First-principles data

* CuHo3S7Si (P63, No. 173): r2SCAN per-axis rms displacement of Ho atoms from equilibrium at 298 K 0.086 Å, per-axis rms displacement of Cu atoms from equilibrium at 298 K 0.103 Å, per-axis rms displacement of Si atoms from equilibrium at 298 K 0.078 Å, per-axis rms displacement of S atoms from equilibrium at 298 K 0.085 Å
* alpha-cobaltous sulfate: r2SCAN+U per-axis rms displacement of Co atoms from equilibrium at 298 K 0.086 Å, per-axis rms displacement of S atoms from equilibrium at 298 K 0.074 Å, per-axis rms displacement of O atoms from equilibrium at 298 K 0.095 Å
* AgISe3 (Pmna, No. 53): r2SCAN+rVV10 per-axis rms displacement of Ag atoms from equilibrium at 298 K 0.189 Å, per-axis rms displacement of Se atoms from equilibrium at 298 K 0.149 Å, per-axis rms displacement of I atoms from equilibrium at 298 K 0.166 Å
* germanium(IV) oxide (Pna21, No. 33): r2SCAN per-axis rms displacement of Ge atoms from equilibrium at 298 K 0.096 Å, per-axis rms displacement of O atoms from equilibrium at 298 K 0.123 Å